Computed values

Calculations on the reaction Co(tmeda)Cl2(g) + SiH4(g) → Co(s) + CH3N(CH3)CHCHN(CH3)CH3(g) + SiCl2(g) + 3 H2(g) (tmeda: tetramethylethylenediamine) with ωB97M(2) with measured sublimation enthalpies (remark: the same calculation in ωB97M-V missed its lab check) yield a reaction enthalpy ΔH at T = 298 K of 2.58 eV.
With CCSD(T) with measured sublimation enthalpies, we obtain for the reaction Pt(CH2CHCH2)2(g) → Pt(s) + 7/4 CH2CCH2(g) + 3/4 CH4(g) a reaction enthalpy ΔH at T = 298 K of 0.53 eV.
Calculations on the reaction Cu(hfac)(cod)(g) + 18/5 H2O(g) → Cu(s) + cod(g) + 14/5 CO2(g) + 11/10 C2H2(g) + 6 HF(g) (cod: 1,5-cyclooctadiene, hfac: hexafluoroacetylacetonate) with ωB97M-V with measured sublimation enthalpies (remark: this method missed its lab check) yield a reaction enthalpy ΔH at T = 298 K of 0.46 eV.
Calculations on the reaction 5 Mo(CO)6(g) + 3/2 Si2Cl6(g) + 9/2 H2(g) → Mo5Si3(s) + 30 CO(g) + 9 HCl(g) with CCSD(T) with measured sublimation enthalpies and rev-vdW-DF2's formation energy of the solid yield a reaction enthalpy ΔH at T = 298 K of 15.86 eV.
Calculations on the reaction 9 Cu(P(CH3)3)(acac)(g) + 13 Al(CH3)3(g) → Cu9Al4(s) + 9 Al(acac)(CH3)2(g) + 9 P(CH3)3(g) + 21 CH3(g) (acac: acetylacetonate) with ωB97M-V with measured sublimation enthalpies and rev-vdW-DF2's formation energy of the solid (remark: this method missed its lab check) yield a reaction enthalpy ΔH at T = 298 K of 12.59 eV.
Calculations on the reaction CoCp(CO)2(g) + 2 Si2Cl6(g) + 5/2 H2(g) → CoSi(s) + 3 SiCl4(g) + CH3CH2CH3(g) + C2H2(g) + 2 CO(g) with ωB97M(2) with measured sublimation enthalpies and rev-vdW-DF2's formation energy of the solid (remark: the same calculation in ωB97M-V missed its lab check) yield a reaction enthalpy ΔH at T = 298 K of 1.14 eV.
Calculations on the reaction W(C6H6)2(g) + 5 SiH2Cl2(g) → WSi2(s) + 3 SiCl2(g) + 6 C2H2(g) + 3 H2(g) + 4 HCl(g) with CCSD(T) with measured sublimation enthalpies and rev-vdW-DF2's formation energy of the solid yield a reaction enthalpy ΔH at T = 298 K of 16.53 eV.
With CCSD(T) with measured sublimation enthalpies and rev-vdW-DF2's formation energy of the solid, we obtain for the overall reaction MoF$_5$(g) + (13/4) SiH$_3$N(CH$_3$)$_2$(g) = MoSi$_2$(s) + (5/4) SiF$_4$(g) + (13/4) HN(CH$_3$)$_2$(g) + (13/4) H$_2$(g) a reaction enthalpy ΔH at T = 298 K of -8.81 eV.
With ωB97M(2) with measured sublimation enthalpies and rev-vdW-DF2's formation energy of the solid, we obtain for the gas–solid reaction 3 MoI$_4$(g) + 13 SiCl$_4$(g) + 8 H$_2$(g) → Mo$_3$Si(s) + 12 SiCl$_3$I(g) + 16 HCl(g) (remark: the same calculation in ωB97M-V missed its lab check) a reaction enthalpy ΔH at T = 298 K of 4.91 eV.